First-principles data

Within DFT-r2SCAN, orthorhombic K$_{2}$PbO$_{3}$ [Pnma] is found to have an rms atomic displacement of potassium per Cartesian direction at 0 K of 0.061 Å, an rms atomic displacement of lead per Cartesian direction at 0 K of 0.033 Å and an rms atomic displacement of oxygen per Cartesian direction at 0 K of 0.067 Å.
Within r²SCAN+rVV10, rhombohedral Bi$_{6}$SiTe$_{10}$ [R-3m] is found to have a minimum Si–Te interatomic distance of 2.96 Å and a minimum Bi–Te interatomic distance of 3.05 Å.
Within DFT-r2SCAN, B2 ScCu is found to have an rms atomic displacement of scandium per Cartesian direction at 0 K of 0.048 Å and an rms atomic displacement of copper per Cartesian direction at 0 K of 0.054 Å.
orthorhombic LaScS$_{3}$ [Pnma] was studied in DFT-r2SCAN, where its mean vibrational wavenumber of the La sublattice equals 100 cm⁻¹, its mean vibrational wavenumber of the Sc sublattice equals 214 cm⁻¹ and its mean vibrational wavenumber of the S sublattice equals 228 cm⁻¹.
monoclinic Na$_{2}$BeB$_{2}$O$_{5}$ [C2/c] (at 600 K) was studied in DFT-r2SCAN, where its median speed of heat-carrying phonons along the lowest-κ direction equals 1.7 km s⁻¹ and its median relaxation time τ of the heat carriers in the most thermally resistive direction equals 0.97 ps.
Within DFT-r2SCAN, tetragonal In$_{2}$WO$_{6}$ [P4$_{2}$/mnm] (remark: without LO-TO splitting) is found to have a maximum zone-center phonon frequency (no LO-TO splitting) of 844 cm⁻¹.
Within DFT-r2SCAN, tetragonal HfTiSnO$_{6}$ [P4$_{2}$nm] (at 600 K) is found to have a lattice thermal conductivity along the a axis of 4.1 W/(m K), a κ$_{lat}$ (b axis) of 4.1 W/(m K) and a κ$_{ph}$ ∥ c of 4.2 W/(m K).
Within DFT-r2SCAN, AlB2-type TiB$_{2}$ (at 600 K) (remark: metallic, and in good metals electrons carry most of the heat; by r2SCAN, their part is 110 W/(m K) at 300 K; the lattice part leaves out scattering by electrons, so may be too high) is found to have a lattice thermal conductivity along the a axis of 62 W/(m K), a κ$_{lat}$ (b axis) of 62 W/(m K) and a κ$_{ph}$ ∥ c of 48 W/(m K).
P-type conduction in monoclinic NaAsS$_{2}$ [P2$_{1}$/c] was studied in HSE06 with spin–orbit coupling, where its maximum power factor divided by relaxation time at 300 K equals 9.3 ×10¹⁰ W/(m K² s), its maximum power factor divided by relaxation time at 600 K equals 20 ×10¹⁰ W/(m K² s) and its maximum power factor divided by relaxation time at 900 K equals 24 ×10¹⁰ W/(m K² s).
Ba4SeS3 [Cmmm] was studied in r²SCAN+rVV10, where its mean vibrational wavenumber of the Ba sublattice equals 89 cm⁻¹, its mean vibrational wavenumber of the Se sublattice equals 116 cm⁻¹ and its mean vibrational wavenumber of the S sublattice equals 173 cm⁻¹.
SrEr2O4 [Pnma] was studied in DFT-r2SCAN, where its optical dielectric constant equals 3.84, its lattice contribution to the permittivity ε$_{latt}$ equals 13.6, its refractive index n equals 1.96, its refractive index anisotropy (Δn) equals 0.047, its normal-incidence reflectance below the band gap equals 0.105 and its optical polarizability equals 11.5 Å³ per formula unit.
Within DFT-r2SCAN, tetragonal Ba$_{3}$Sr$_{9}$Al$_{4}$O$_{16}$F$_{4}$ [P422] is found to have an ordinary refractive index of 1.816 and a refractive index n$_{c}$ (E ∥ c) of 1.797.
tetragonal Sm$_{2}$Bi$_{2}$Ti$_{3}$O$_{12}$ [I4/mmm] was studied in DFT-r2SCAN (remark: has imaginary modes), where its optical dielectric constant equals 5.82, its refractive index n equals 2.41, its refractive index anisotropy (Δn) equals 0.077, its normal-incidence reflectance below the band gap equals 0.171, its optical polarizability equals 34.6 Å³ per formula unit and its wavenumber of the highest-lying longitudinal polar phonon equals 839 cm⁻¹.
Within DFT-r2SCAN, CuGaSeS [I212121] is found to have an optical dielectric constant of 8.35, a lattice contribution to the permittivity ε$_{latt}$ of 2.42, a refractive index n of 2.89, a refractive index anisotropy (Δn) of 0.009, a normal-incidence reflectance below the band gap of 0.236 and an optical polarizability of 13.7 Å³ per formula unit.
tetragonal Ca$_{4}$SiP$_{4}$ [P4$_{2}$/nmc] was studied in DFT-r2SCAN, where its rms atomic displacement of calcium per Cartesian direction at 298 K equals 0.098 Å, its rms atomic displacement of silicon per Cartesian direction at 298 K equals 0.080 Å and its rms atomic displacement of phosphorus per Cartesian direction at 298 K equals 0.090 Å.
rhombohedral YCuF$_{6}$ [R-3] (at 300 K) was studied in DFT-r2SCAN, where its median mean free path of heat carriers equals 25 nm, its median speed of heat-carrying phonons equals 2.9 km s⁻¹ and its median lifetime of heat-carrying phonons equals 8.2 ps.